Simulation summary

the gas-phase dissociation MgCp(CF3) → MgCp + CF3 by r²SCAN-D4//ωB97X-D3(BJ) (remark: not checked against measurements) => D_0 2.69 eV
gas-phase dissociation MnCp(CO)(N2) → MnCp(N2) + CO by B2GP-PLYP-D3(BJ)//ωB97X-D3(BJ) (remark: not checked against measurements; a ground state's spin is unsure; spin-contaminated) => D_0 1.36 eV
gas-phase dissociation SbCl2(OSiMe3) → SbCl(OSiMe3) + Cl by ωB97M-V//ωB97X-D3(BJ) (remark: not checked against measurements) => D_0 3.52 eV
Cl atom loss from gaseous ScCl2(NiPr2) to form ScCl(NiPr2) by B2GP-PLYP-D3(BJ)//ωB97X-D3(BJ) (remark: not checked against measurements) => D_0 5.48 eV
the gas-phase dissociation As(NH2)(OtBu)2 → As(OtBu)2 + NH2 by B2GP-PLYP-D3(BJ)//ωB97X-D3(BJ) (remark: not checked against measurements) => D_0 3.04 eV
gas-phase dissociation La(NH2)(NEtMe)2 → La(NH2)(NEtMe) + NEtMe by B2GP-PLYP-D3(BJ)//ωB97X-D3(BJ) (remark: not checked against measurements) => D_0 3.50 eV
Cl atom loss from gaseous WF4Cl2 to form WF4Cl by CCSD(T)//ωB97X-D3(BJ) (remark: not checked against measurements; some of this molecule's thresholds have a large triples correction) => D_0 2.86 eV
gas-phase dissociation PH(NEtMe)2 → P(NEtMe)2 + H by CCSD(T)//ωB97X-D3(BJ) (remark: not checked against measurements) => D_0 3.26 eV
gas-phase dissociation P(NH2)(OtBu)2 → P(OtBu)2 + NH2 by ωB97M-V//ωB97X-D3(BJ) (remark: not checked against measurements) => D_0 3.64 eV
gas-phase dissociation ScCl2(NEtMe) → ScCl2 + NEtMe by CCSD(T)//ωB97X-D3(BJ) (remark: not checked against measurements) => D_0 4.30 eV
gas-phase dissociation Mg(SiMe3)Cl → MgCl + SiMe3 by PBE0-D3(BJ)//ωB97X-D3(BJ) (remark: not checked against measurements) => D_0 2.31 eV
gas-phase dissociation SeMe(NEt2) → Se(NEt2) + CH3 by CCSD(T)//ωB97X-D3(BJ) (remark: not checked against measurements) => D_0 2.21 eV
gas-phase dissociation PdCpH → PdCp + H by B2GP-PLYP-D3(BJ)//ωB97X-D3(BJ) (remark: not checked against measurements; a structure keeps a stray imaginary mode) => D_0 2.55 eV
gas-phase dissociation TiF3(NMe2) → TiF3 + NMe2 by CCSD(T)//ωB97X-D3(BJ) (remark: not checked against measurements; some of this molecule's thresholds have a large triples correction) => D_0 3.38 eV
gas-phase dissociation Cu(nacnac)(NCMe) → Cu(nacnac) + MeCN, NCMe: acetonitrile, nacnac: N,N'-dimethyl-2,4-pentanediiminato by r²SCAN-D4//ωB97X-D3(BJ) (remark: not checked against measurements) => D_0 1.29 eV
gas-phase dissociation P(NEt2)2(OH) → P(NEt2)2 + OH by B2GP-PLYP-D3(BJ)//ωB97X-D3(BJ) (remark: not checked against measurements) => D_0 4.06 eV